Computed values

orthorhombic MoTa$_2$Si$_6$(0 0 1) surface in C222, orthorhombic, film 13.1 angstroms in thickness by PBEsol => electronic DOS in a window of about ±0.2 eV centered on the Fermi energy 0.601 states/eV per atom
Nb2WRuN3 in Imm2, (100) surface, 10.5 Å film by PBE => electronic DOS in a window of about ±0.2 eV centered on the Fermi energy 0.493 states/eV per atom
orthorhombic Ni$_5$Pt(1 1 0) surface in Pmmm, orthorhombic, film 4.2 angstroms in thickness by PBE => electronic DOS in a window of about ±0.2 eV centered on the Fermi energy 1.889 states/eV per atom, electron spin polarization in an energy window around E$_F$ -74.73 %, largest atomic spin magnetic moment 0.742 Bohr magnetons
monoclinic PtTaAs$_2$Br$_2$ in Pm, monoclinic, ultrathin sheet, 1L by PBE+D3(BJ) => electronic DOS in a window of about ±0.2 eV centered on the Fermi energy 0.493 states/eV per atom
orthorhombic NbTi(1 0 0) surface in Cmmm, orthorhombic, film 9.8 angstroms in thickness by PBE => electronic DOS in a window of about ±0.2 eV centered on the Fermi energy 1.492 states/eV per atom
trigonal Sn$_3$VS$_8$ in P$\bar{3}$m1, trigonal, ultrathin sheet, 1L by LDA (remark: doubtful: the cell's symmetry or starting geometry may have kept it from a lower structure) => electronic DOS in a window of about ±0.2 eV centered on the Fermi energy 0.348 states/eV per atom
B2 AlIr by WC (remark: doubtful) => electronic DOS in a window of about ±0.2 eV centered on the Fermi energy 0.251 states/eV per atom
monoclinic PtCoGeSi(0 0 1) surface in P2$_1$, monoclinic, film 11.0 angstroms in thickness by revPBE => electronic DOS in a window of about ±0.2 eV centered on the Fermi energy 0.427 states/eV per atom
tantalum nitride (TaN), film, in (11$\bar{2}$0) orientation,, ≈9 Å thick, Ta → W substitution at the outermost Ta sites by PBEsol => electronic DOS in a window of about ±0.2 eV centered on the Fermi energy 0.473 states/eV per atom
TaS2 in R-3m, sheet, 5 layers by PBE+D3(BJ) => electronic DOS in a window of about ±0.2 eV centered on the Fermi energy 0.478 states/eV per atom
Sr2CuO2I2 in I4/mmm, sheet, 2 layers by PBE+D3(BJ) (remark: doubtful) => electronic DOS in a window of about ±0.2 eV centered on the Fermi energy 0.141 states/eV per atom
anti-CdI2-type Ti2O in P-3m1 by PW91 => electronic DOS in a window of about ±0.2 eV centered on the Fermi energy 0.367 states/eV per atom, average v$_F$ 3.740 10⁵ m/s
Au2Ag in Immm, (010) surface, 8.2 Å film by PBEsol => electronic DOS in a window of about ±0.2 eV centered on the Fermi energy 0.329 states/eV per atom
orthorhombic Ni$_2$CoFeB$_2$ in Fmm2, orthorhombic by PBEsol => electronic DOS in a window of about ±0.2 eV centered on the Fermi energy 0.955 states/eV per atom, electron spin polarization in an energy window around E$_F$ -35.46 %, largest atomic spin magnetic moment 1.764 Bohr magnetons
LaPd2Sb2 in P4/nmm, (100) surface, 9.2 Å film by PBE => electronic DOS in a window of about ±0.2 eV centered on the Fermi energy 0.495 states/eV per atom
AuCu2Al in Pmmm, (110) surface, 4.4 Å film by PBEsol => electronic DOS in a window of about ±0.2 eV centered on the Fermi energy 0.310 states/eV per atom
body-centered cubic molybdenum(0 0 1) surface, film 4.7 angstroms in thickness by PW91 => electronic DOS in a window of about ±0.2 eV centered on the Fermi energy 2.227 states/eV per atom
Sn$_4$Au, film, in (001) orientation,, ≈10 Å thick, Sn → Ga substitution at the outermost Sn sites by PBE => electronic DOS in a window of about ±0.2 eV centered on the Fermi energy 0.498 states/eV per atom
AgCuAl2 in Cm, (010) surface, 5.9 Å film by PBE+D3(BJ) (remark: doubtful) => electronic DOS in a window of about ±0.2 eV centered on the Fermi energy 0.377 states/eV per atom
AuCdSb in F-43m by PBE+D3(BJ) => electronic DOS in a window of about ±0.2 eV centered on the Fermi energy 0.305 states/eV per atom, average v$_F$ 8.898 10⁵ m/s
tetragonal AgCs$_2$F$_4$(0 0 1) surface in I4/mmm, tetragonal, film 22.2 angstroms in thickness by PBE => electronic DOS in a window of about ±0.2 eV centered on the Fermi energy 0.456 states/eV per atom
hexagonal close-packed iridium by PBE => electronic DOS in a window of about ±0.2 eV centered on the Fermi energy 1.212 states/eV per atom, average v$_F$ 5.158 10⁵ m/s
AuBiAsCl in R3m, sheet, 1 layer by PBE+D3(BJ) => electronic DOS in a window of about ±0.2 eV centered on the Fermi energy 0.596 states/eV per atom
NiFe in Cccm by PBE => electronic DOS in a window of about ±0.2 eV centered on the Fermi energy 0.963 states/eV per atom, electron spin polarization in an energy window around E$_F$ -64.31 %, largest atomic spin magnetic moment 2.655 Bohr magnetons [measured: Fe0.5Ni0.5 (alloy, Fm-3m): ordered moment 2.54 μB (single crystal, for Fe, 300 K, disordered, neutron scattering)]